Calculated properties

Compound  Space group  Theory  Remark  Mixing enthalpy with respect to P4/mmm Ca₄GeP and P4/mmm Ca₄SnP [meV per atom]
Ca₈SnGeP₂  I4/mmm, No. 139  LDA (VWN)  doubtful: it includes the strain energy of another functional's geometry  3.129